First-principles data

At the hybrid DFT (HSE06) level, intermetallic CoPt2 [No. 71] (remark: doubtful: the run may have ended in a false, metastable or unconverged electronic or spin state; without LO-TO splitting) shows a highest zone-center phonon of 221 cm⁻¹.
According to evGW0@r2SCAN, B2NP [No. 31] has a computed smallest direct gap of 1.753 eV.
According to MN12-SX, B2PAs [No. 26] (-1.2% equibiaxial strain in (001)) has a computed band gap of 1.4 eV.
According to DFT (r2SCAN), titanium niobium germanide (TiNbGe) [No. 189] has a formation energy of -0.6 eV per atom.
According to DFT (r2SCAN), calcium gold fluoride (CaAuF5) [No. 2] (-0.5% equibiaxial strain in (001)) (remark: without LO-TO splitting) has a highest zone-center phonon of 604 cm⁻¹.
According to evGW@r2SCAN, indium scandium nitride (In5ScN6) [No. 157] has a computed smallest direct gap of 1.312 eV.
At the PET-OMat-S (machine-learned potential) level, V2GeN [P63/mmc] shows a bulk modulus of 177 GPa.
At the revM11 level, MgGe3O4 [I4mm] shows a computed band gap of 7.4 eV.